First-principles data

With r2SCAN+rVV10//PBE0-D3(BJ), we obtain for the gas-phase reaction SiCl2(CH3)2 → SiCl(CH2)(CH3) + HCl (remark: the same calculation in ωB97M-V missed its lab check on main-group barriers; the saddle lies below the separated products) an activation enthalpy at 298 K (one step) of 307.8 kJ/mol. Calculations on the gas-phase reaction V(OEt)4 + NH3 → V(NH2)(OEt)3 + EtOH with r2SCAN-D4//PBE0-D3(BJ) (remark: not checked against measurements; the saddle lies below the separated products; the barrier from the reactants' complex may be much higher) yield an activation enthalpy at 298 K (one step, from separated reactants) of 44.9 kJ/mol.